DFT results

Crystal & Space group & System & Method & Remark & Result \\
\hline
trigonal Al$_5$InAs$_6$ & P$\bar{3}$1m & -3% uniaxial strain along [1-100] & PET-OMat-S (machine-learned potential) & - & elastic strain energy 4.199 meV per atom; applied uniaxial stress (σ > 0 for tension) -2.290 GPa \\
cubic InN & F$\bar{4}$3m & +2% uniaxial strain along [110], other dimensions held & DFT-PBEsol & - & elastic strain energy 3.828 meV per atom; applied uniaxial stress (σ > 0 for tension) 4.358 GPa \\
monoclinic Hg$_2$Te$_2$Se$_3$S & Cm & -1.5% biaxial strain in the (001) plane & r2SCAN+D3(BJ) & - & elastic strain energy 4.273 meV per atom; average in-plane stress (σ$_{xx}$ + σ$_{yy}$)/2 (tensile > 0) -1.761 GPa \\
orthorhombic Ba$_6$SrCa$_2$Zn$_3$ & Cmm2 & +1.5% biaxial strain in the (001) plane & DFT-PBEsol & doubtful & elastic strain energy 1.771 meV per atom \\
NaAgYInI6 & R3 & -1% biaxial strain in the (0001) plane & DFT-r2SCAN & - & elastic strain energy 0.556 meV per atom; average in-plane stress (σ$_{xx}$ + σ$_{yy}$)/2 (tensile > 0) -0.224 GPa \\
rocksalt ScN & - & +3% uniaxial strain along [111] & PET-MAD-S 1.6 (machine-learned potential) & - & elastic strain energy 12.55 meV per atom; applied uniaxial stress (σ > 0 for tension) 11.91 GPa \\
rhombohedral Mg$_2$GaBiO$_6$ & R3 & -3% biaxial strain in the (10-10) plane & DFT-PBEsol & - & elastic strain energy 17.70 meV per atom; average in-plane stress (σ$_{xx}$ + σ$_{yy}$)/2 (tensile > 0) -8.779 GPa \\
ZrNiGe half-Heusler & - & +1.5% biaxial strain in the (001) plane & DFT (LDA) & - & elastic strain energy 6.609 meV per atom; average in-plane stress (σ$_{xx}$ + σ$_{yy}$)/2 (tensile > 0) 4.532 GPa \\
InAl3N4 & R3m & +1.2% biaxial strain in the (0001) plane & DFT-PBEsol & - & elastic strain energy 3.866 meV per atom; average in-plane stress (σ$_{xx}$ + σ$_{yy}$)/2 (tensile > 0) 4.573 GPa \\
hexagonal Cr$_2$AlB & P6$_3$/mmc & +0.8% uniaxial strain along [11-20] & SevenNet-0 (machine-learned potential) & - & elastic strain energy 0.256 meV per atom; applied uniaxial stress (σ > 0 for tension) 0.938 GPa \\
cubic CdF$_2$ & - & -1.5% uniaxial strain along [111] & PET-MAD-S 1.6 (machine-learned potential) & - & elastic strain energy 0.701 meV per atom; applied uniaxial stress (σ > 0 for tension) -1.167 GPa \\
tetradymite-type Bi$_2$Te$_2$Se & R$\bar{3}$m & -1.5% uniaxial strain along [1-100] & rVV10 & - & elastic strain energy 1.197 meV per atom; applied uniaxial stress (σ > 0 for tension) -0.748 GPa \\
orthorhombic CuC$_2$N$_3$ & Cmcm & +2% biaxial strain in the (010) plane, other dimensions held & r2SCAN+D3(BJ) & - & elastic strain energy 1.981 meV per atom; average in-plane stress (σ$_{xx}$ + σ$_{yy}$)/2 (tensile > 0) 1.236 GPa \\
tetragonal Ag$_4$Cl$_3$Br & I$\bar{4}$2m & -0.75% uniaxial strain along [001] & GFN1-xTB (tight binding) & - & elastic strain energy 0.050 meV per atom; applied uniaxial stress (σ > 0 for tension) -0.075 GPa \\
monoclinic Rb$_4$HClBr$_2$ & P2/m & -3% uniaxial strain along [001] & DFT-PBEsol & - & elastic strain energy 1.522 meV per atom; applied uniaxial stress (σ > 0 for tension) -0.439 GPa \\
TeAsCl & P63mc & +1.2% uniaxial strain along [1-100] & PET-MAD-S 1.6+D3(BJ) (machine-learned potential) & - & elastic strain energy 0.619 meV per atom; applied uniaxial stress (σ > 0 for tension) 0.636 GPa \\